Q: What does r²SCAN give for AgZnPS3O [P1]?
A: The hole mass (harmonic mean over directions) is 1.200 m_e.

Task: estimate the GGA-PBEsol result for the mercury tin selenide HgSnSe [P3m1].
Answer: shear modulus (Hill average) 12.12 GPa, Young's modulus (Hill average) 31.88 GPa, elastic constant C11 47.03 GPa, elastic constant C12 8.72 GPa, elastic constant C13 28.67 GPa and elastic constant C33 41.64 GPa

Q: What does HSE give for the (110) surface of MoRh2Al [P4/mmm] (6.0 Å film)?
A: The calculated band gap is 0.00 eV.

Q: What does r²SCAN+SOC give for As at the Ge position (As(Ge)) (site 1 of 2) in ordered Y4Ge2.5Sn0.5 [I-4] (site fraction 1/10)?
A: The density of states within about 0.4 eV of the Fermi level is 0.523 states/eV per atom.

Task: estimate the TM result for the hafnium zirconium chromium nitride Hf2ZrCrN4 [Pmmm].
Answer: density of states within about 0.4 eV of the Fermi level 0.345 states/eV per atom, spin polarisation near the Fermi level 5.96 % and largest spin moment on one atom 2.618 μB

Task: estimate the GGA-PBEsol result for Rb substituting for Ba in BaSr2SnN [P2/m] (1 in 6).
Answer: substitution energy 2.09 eV

Task: estimate the MS-B86bl result for a neutral Ir vacancy (site 2 of 2) in Y2Ir4RhB4 [Fmmm] (33-atom cell, from the pure elements) (remark: doubtful: it includes the strain energy of another functional's geometry).
Answer: formation energy 2.84 eV

Task: estimate the HSE result for Zr substituting for Bi in Bi2Al4O9 [Pbam] (1 in 4).
Answer: calculated widest gap near the Fermi level 3.210 eV, calculated gap between filled and empty levels 0.561 eV, net spin moment of the cell 1 μB and largest spin moment on one atom 0.393 μB

Q: What does MACE-MPA-0 (machine-learned potential) give for the Fe-Co-Ni compound Fe2CoNi4 [I4/mmm]?
A: The formation energy is 0.00 eV/atom.

Task: estimate the r²SCAN result for the Ni-Pd-Cu compound NiPd7Cu2 [Amm2].
Answer: magnetic moment 0.28 μB/atom

Q: What does HISS give for BaRuTeO6 [P312]?
A: The calculated band gap is 3.24 eV.

Q: What does BLYP give for the (11-20) surface of Ag3Al [P-6m2] (8.7 Å film)?
A: The density of states within about 0.2 eV of the Fermi level is 0.314 states/eV per atom.

Q: What does BEEF-vdW give for P at the Se position (P(Se)) (next to 3 Cd and 1 Zn) in ordered Cd0.4Hg0.2Zn0.4Se [R3m] (site fraction 1/20) (remark: doubtful: the moment doesn't fit the electron count, so bands are partly filled on this k-mesh)?
A: The net spin moment of the cell is 0.553 μB and the largest spin moment on one atom is 0.106 μB.

Q: What does rVV10 give for Ge substituting for Se (site 2 of 4) in 4Hc-TaSe2 [P63mc] (12.5% Ge)?
A: The density of states within about 0.4 eV of the Fermi level is 0.657 states/eV per atom.

Task: estimate the GGA-PBEsol result for the (001) surface plane of Co-Ni compound Co4Ni [Immm] (12.2 Å thick).
Answer: magnetic moment 1.45 μB/atom

Q: What does r²SCAN give for Sb at the Ge position (Sb(Ge)) (next to 5 Se and 1 Te) in Sn3Ge3Se5Te [Cm] (16.7% Sb-doped)?
A: The calculated gap between filled and empty levels is 0.000 eV.

Q: What does GGA-PBEsol give for Co at the Fe position (Co(Fe)) (site 3 of 6) in Mn-Fe-Pt-Ni compound MnFe6PtNi8 [I4mm] (16.7% Co-doped)?
A: The lattice constant a is 3.529 Å, the lattice constant c is 28.45 Å, the mean distance from the doped site to its 12 nearest neighbours is 2.479 Å and the change in volume per atom is -0.509 %.

Task: estimate the GGA-PBEsol result for the RbAuSeS2(100) surface [C2/c] (12.1 Å thick).
Answer: electron affinity 3.43 eV

Q: What does MACE-MPA-0 (machine-learned potential) give for P at the As position (P(As)) (site 4 of 4) in ordered In0.75Ga0.25As [Pm] (site fraction 1/16)?
A: The substitution energy is -0.03 eV.

Task: estimate the r²SCAN result for a neutral Sn-on-Si antisite (site 4 of 15) in SnSi15 [Cm] (48-atom cell).
Answer: mean outward shift of the defect site's first shell of neighbours 0.171 Å and largest shift of a host atom 0.177 Å

Task: estimate the vdW-DF-C09 result for the Mg-Pd-Ag compound MgPdAg6 [Fmmm].
Answer: density of states within about 0.4 eV of the Fermi level 0.316 states/eV per atom

Q: What does r²SCAN give for the FeSbTe(001) surface [P21/c] (5.9 Å thick)?
A: The magnetic moment is 0.72 μB/atom.

Q: What does AM05 give for P at the N position (P(N)) (site 2 of 5) in Hf4Ti3C2N5 [R3m] (20% P-doped)?
A: The density of states within about 0.4 eV of the Fermi level is 0.333 states/eV per atom.

Task: estimate the GGA-PBEsol result for the cesium carbide CsC [P31m].
Answer: lattice constant a 8.458 Å and lattice constant c 5.888 Å